DFT results

the (21-33) twin boundary in WC-type WC
functional: LAK + Landauer transport
remark: the same calculation in r2SCAN missed its lab check on pure metals' clean boundaries
areal resistance: 6.17 fΩ m²
average electron reflection coefficient: 56.5 %
G/A (Landauer): 0.09144 ×10¹⁵ S/m²

Σ3 (111)[1-10] symmetric tilt grain boundary (coherent twin) in fcc Rh
functional: r2SCAN + Landauer transport
remark: this method missed its lab check
areal resistance: 0.0735 fΩ m²
average electron reflection coefficient: 14.0 %
G/A (Landauer): 1.903 ×10¹⁵ S/m²

the Σ7 (321)[-111] symmetric tilt grain boundary in fcc Cu
functional: PBEsol + Landauer transport
remark: the same calculation in r2SCAN missed its lab check
areal resistance: 0.157 fΩ m²
average electron reflection coefficient: 15.2 %
G/A (Landauer): 0.9711 ×10¹⁵ S/m²

the D023 Al3Zr(114) / 7 atomic planes of N-terminated rock-salt TiN(111) / D023 Al3Zr(114) junction, listed from the bottom up, matched at 1:8:1 surface cells, strained by up to 3.6%, close-packed rows parallel, the two leads aligned
functional: LAK + Landauer transport
remark: the same calculation in r2SCAN missed its lab check on sharp joins of pure metals; an idealized interface
areal resistance: 3.84 fΩ m²
average electron reflection coefficient: 59.1 %
G/A (Landauer): 0.1539 ×10¹⁵ S/m²

Σ13 (431)[-111] symmetric tilt grain boundary in CsCl-type IrAl
functional: PBEsol with spin–orbit coupling + Landauer transport
remark: the same calculation in r2SCAN missed its lab check on pure metals' clean boundaries
areal resistance: 10.3 fΩ m²
average electron reflection coefficient: 76.1 %
G/A (Landauer): 0.07363 ×10¹⁵ S/m²

bcc Mo(110) / 7 atomic planes of N-terminated rock-salt TiN(111) / fcc Cu(111) junction, layers named in order from the bottom, domain matching 10:9:12 in surface cells, strain within 1.9%, close-packed rows offset in azimuth by 0° then 29° relative to the preceding layer
functional: r2SCAN + Landauer transport
remark: this method missed its lab check on sharp joins of pure metals; an idealized interface
areal resistance: 5.38 fΩ m²
mean electron reflection probability for incidence from the lower Mo: 86.4 %
mean electron reflection probability for incidence from the upper Cu: 85.6 %
G/A (Landauer): 0.1598 ×10¹⁵ S/m²

Σ57 (774)[1-10] symmetric tilt grain boundary in bcc Mo
functional: r2SCAN + Landauer transport
remark: this method missed its lab check
areal resistance: 0.922 fΩ m²
average electron reflection coefficient: 52.6 %
G/A (Landauer): 0.5700 ×10¹⁵ S/m²

fcc Ir(111)/Si/fcc Ir(111) junction with 6.9 Si atoms per nm², layers listed bottom to top, parallel close-packed rows, the two electrodes aligned
functional: PBEsol with spin–orbit coupling + Landauer transport
remark: the same calculation in r2SCAN missed its lab check on sharp joins of pure metals; an idealized interface
areal resistance: 0.679 fΩ m²
average electron reflection coefficient: 55.2 %
G/A (Landauer): 0.8118 ×10¹⁵ S/m²

asymmetric 43.2° grain boundary (5 -8 4)/(-10 -2 1) (Σ35) in CsCl-type NiAl
functional: PBEsol + Landauer transport
remark: the same calculation in r2SCAN missed its lab check on pure metals' clean boundaries; may depend on the cell's size; a form of nearly equal energy has another resistance; may not be converged
areal resistance: 0.658 fΩ m²
average electron reflection coefficient, incident from the (5 -8 4) grain: 42.2 %
average electron reflection coefficient, incident from the (-10 -2 1) grain: 38.4 %
G/A (Landauer): 0.6122 ×10¹⁵ S/m²

hcp Ru(0001)/MnP-type NiSi(010) interface, lower crystal first, 13:3 ratio of surface cells, max. strain 2.8%, 3° between close-packed directions of adjacent crystals
functional: r2SCAN + Landauer transport
remark: this method missed its lab check on sharp joins of pure metals; an idealized interface; a lower structure may exist
areal resistance: 1.71 fΩ m²
mean electron reflection probability for incidence from the lower Ru: 79.6 %
⟨R⟩ from the top NiSi side: 37.5 %
G/A (Landauer): 0.3428 ×10¹⁵ S/m²

D022 Al3Nb(112) / 7.3 F atoms per nm² / D022 Al3Nb(112) junction, layers listed bottom to top, parallel close-packed rows, the two electrodes aligned
functional: LAK + Landauer transport
remark: the same calculation in r2SCAN missed its lab check on sharp joins of pure metals; an idealized interface; sensitive to the cell, as the crystal has few channels; a lower structure may exist
areal resistance: 16.3 fΩ m²
average electron reflection coefficient: 61.3 %
G/A (Landauer): 0.03751 ×10¹⁵ S/m²

Σ3 (110)/(114)[1-10] asymmetric tilt grain boundary in rock-salt TiN
functional: r2SCAN + Landauer transport
remark: this method missed its lab check on pure metals' clean boundaries; may not be converged
areal resistance: 1.46 fΩ m²
average electron reflection coefficient, incident from the (110) grain: 65.1 %
average electron reflection coefficient, incident from the (114) grain: 63.4 %
G/A (Landauer): 0.4394 ×10¹⁵ S/m²

MnP-type NiSi(010) / about 10 Å of melt-quenched TiN / MnP-type NiSi(010) junction, most stable of 3 small samples, stacking sequence given bottom to top, close-packed rows aligned
functional: r2SCAN + Landauer transport
remark: this method missed its lab check on sharp joins of pure metals; a learned potential made the glass
areal resistance: 6.14 fΩ m²
average electron reflection coefficient: 77.7 %
G/A (Landauer): 0.1266 ×10¹⁵ S/m²

asymmetric 52.2° grain boundary (3 -4 0)/(2 -11 10) (Σ75) in bcc Ta
functional: r2SCAN + Landauer transport
remark: this method missed its lab check; may depend on the cell's size; may not be converged
areal resistance: 0.797 fΩ m²
average electron reflection coefficient, incident from the (3 -4 0) grain: 57.8 %
average electron reflection coefficient, incident from the (2 -11 10) grain: 57.6 %
G/A (Landauer): 0.7245 ×10¹⁵ S/m²

Σ3 (111)[1-10] symmetric tilt grain boundary in bcc W
functional: LAK + Landauer transport
remark: the same calculation in r2SCAN missed its lab check
areal resistance: 1.68 fΩ m²
average electron reflection coefficient: 55.3 %
G/A (Landauer): 0.3296 ×10¹⁵ S/m²

Σ5 (310)[001] symmetric tilt grain boundary in bcc Nb
functional: r2SCAN + Landauer transport
remark: this method missed its lab check
areal resistance: 0.532 fΩ m²
average electron reflection coefficient: 50.6 %
G/A (Landauer): 0.9507 ×10¹⁵ S/m²

C11b WSi2(110) / 4 atomic planes of bcc Ta(110) / C11b WSi2(110) junction, layers named in order from the bottom, domain matching 3:7:3 in surface cells, strain within 1.9%, close-packed rows offset in azimuth by 6° then 6° relative to the preceding layer
functional: r2SCAN + Landauer transport
remark: this method missed its lab check on sharp joins of pure metals; an idealized interface; sensitive to the cell, as the crystal has few channels
areal resistance: 9.13 fΩ m²
average electron reflection coefficient: 54.4 %
G/A (Landauer): 0.05961 ×10¹⁵ S/m²

Σ33 (441)[1-10] symmetric tilt grain boundary in fcc Al
functional: PBEsol + Landauer transport
remark: the same calculation in r2SCAN missed its lab check
areal resistance: 0.303 fΩ m²
average electron reflection coefficient: 30.6 %
G/A (Landauer): 1.010 ×10¹⁵ S/m²

(130) TB in C54 TiSi2, a shortest, c longest
functional: LAK + Landauer transport
remark: the same calculation in r2SCAN missed its lab check on pure metals' clean boundaries
areal resistance: 1.97 fΩ m²
average electron reflection coefficient: 55.4 %
G/A (Landauer): 0.2805 ×10¹⁵ S/m²

the Σ41 (443)[1-10] symmetric tilt grain boundary in CsCl-type RhAl
functional: PBEsol + Landauer transport
remark: the same calculation in r2SCAN missed its lab check on pure metals' clean boundaries; a lower structure may exist
areal resistance: 3.73 fΩ m²
average electron reflection coefficient: 61.6 %
G/A (Landauer): 0.1650 ×10¹⁵ S/m²

the Al-terminated θ-CuAl2(110) / 11.5 C atoms per nm² / Al2-terminated θ-CuAl2(110) junction, listed from the bottom up, close-packed rows parallel
functional: PBEsol + Landauer transport
remark: the same calculation in r2SCAN missed its lab check on sharp joins of pure metals; an idealized interface; may not be converged; a lower structure may exist
areal resistance: 2.50 fΩ m²
average electron reflection coefficient: 69.8 %
G/A (Landauer): 0.2787 ×10¹⁵ S/m²

Σ3 (111)[1-10] symmetric tilt grain boundary in fluorite NiSi2
functional: LAK + Landauer transport
remark: the same calculation in r2SCAN missed its lab check on pure metals' clean boundaries
areal resistance: 5.23 fΩ m²
average electron reflection coefficient: 74.2 %
G/A (Landauer): 0.1420 ×10¹⁵ S/m²

fcc Cu(111) / L12 Al3Lu(111) junction, lower crystal first, 16:3 ratio of surface cells, max. strain 0.4%, 30° between close-packed directions of adjacent crystals
functional: r2SCAN + Landauer transport
remark: this method missed its lab check on sharp joins of pure metals; an idealized interface
areal resistance: 1.43 fΩ m²
mean electron reflection probability for incidence from the lower Cu: 68.1 %
⟨R⟩ from the top Al3Lu side: 33.6 %
G/A (Landauer): 0.3562 ×10¹⁵ S/m²

antiphase boundary on (0 0 1) with displacement vector 1/2[1 0 0] in fluorite CoSi2
functional: LAK + Landauer transport
remark: the same calculation in r2SCAN missed its lab check on pure metals' clean boundaries
areal resistance: 1.33 fΩ m²
average electron reflection coefficient: 50.9 %
G/A (Landauer): 0.3828 ×10¹⁵ S/m²

the CsCl-type NiAl(110) / one sheet of graphene / CsCl-type NiAl(110) junction, listed from the bottom up, matched at 8:18:8 surface cells, strained by up to 1.4%, close-packed rows parallel, taking the sheet's zigzag rows
functional: PBEsol + Landauer transport
remark: the same calculation in r2SCAN missed its lab check on sharp joins of pure metals; an idealized interface; a lower structure may exist
areal resistance: 32.2 fΩ m²
average electron reflection coefficient: 97.1 %
G/A (Landauer): 0.03012 ×10¹⁵ S/m²

symmetric tilt grain boundary in hcp Zr with tilt axis [1-100] and grain boundary plane (22-41)
functional: r2SCAN + Landauer transport
remark: this method missed its lab check; may depend on the cell's size
areal resistance: 2.49 fΩ m²
average electron reflection coefficient: 55.0 %
G/A (Landauer): 0.2206 ×10¹⁵ S/m²

the bcc Mo(110) / Lu-terminated CrB-type LuSi(010) junction, listed from the bottom up, matched at 9:4 surface cells, strained by up to 1.5%, each crystal's close-packed rows turned from the last one's by 19°
functional: PBEsol + Landauer transport
remark: the same calculation in r2SCAN missed its lab check on sharp joins of pure metals; an idealized interface
areal resistance: 3.94 fΩ m²
mean electron reflection probability for incidence from the lower Mo: 86.0 %
⟨R⟩ from the top LuSi side: 47.6 %
G/A (Landauer): 0.1696 ×10¹⁵ S/m²

the N-terminated rock-salt TaN(111) / hcp Ru(0001) junction, listed from the bottom up, matched at 3:4 surface cells, strained by up to 0.2%, each crystal's close-packed rows turned from the last one's by 30°
functional: r2SCAN + Landauer transport
remark: this method missed its lab check on sharp joins of pure metals; an idealized interface
areal resistance: 2.25 fΩ m²
mode-averaged reflection probability of electrons injected from the bottom TaN electrode: 79.1 %
mean electron reflection probability for incidence from the upper Ru: 78.9 %
G/A (Landauer): 0.3515 ×10¹⁵ S/m²

the asymmetric 45° grain boundary (-3 0 -1)/(5 -3 4) in C11b WSi2
functional: r2SCAN + Landauer transport
remark: this method missed its lab check on pure metals' clean boundaries; sensitive to the cell, as the crystal has few channels; a form of nearly equal energy has another resistance
areal resistance: 24.3 fΩ m²
average electron reflection coefficient, incident from the (-3 0 -1) grain: 76.4 %
average electron reflection coefficient, incident from the (5 -3 4) grain: 77.5 %
G/A (Landauer): 0.03163 ×10¹⁵ S/m²

bcc Ta(110) / L12 Al3Sc(111) junction, lower crystal first, 23:6 ratio of surface cells, max. strain 1.9%, 9° between close-packed directions of adjacent crystals
functional: LAK + Landauer transport
remark: the same calculation in r2SCAN missed its lab check on sharp joins of pure metals; an idealized interface
areal resistance: 1.49 fΩ m²
mean electron reflection probability for incidence from the lower Ta: 77.1 %
⟨R⟩ from the top Al3Sc side: 32.4 %
G/A (Landauer): 0.3671 ×10¹⁵ S/m²

hcp Ru(0001) / 7.2 O atoms per nm² / CsCl-type RuAl(110) junction, bottom → top, 15:8 surface cells, ε_max = 2%, close-packed rows ∥
functional: LDA + Landauer transport
remark: the same calculation in r2SCAN missed its lab check on sharp joins of pure metals; an idealized interface; its magnetic state is unsure; a lower structure may exist
areal resistance: 1.60 fΩ m²
mean electron reflection probability for incidence from the lower Ru: 73.4 %
⟨R⟩ from the top RuAl side: 67.5 %
G/A (Landauer): 0.4416 ×10¹⁵ S/m²

the (20-23) twin boundary in WC-type MoP
functional: r2SCAN + Landauer transport
remark: this method missed its lab check on pure metals' clean boundaries
areal resistance: 2.03 fΩ m²
average electron reflection coefficient: 59.1 %
G/A (Landauer): 0.2909 ×10¹⁵ S/m²